According to HSE, ZnCd4Se4S (space group P1) has a ΔE_mix vs. I-4 Cd4ZnS5 and I-4 Cd4ZnSe5 of 2.336 meV/atom.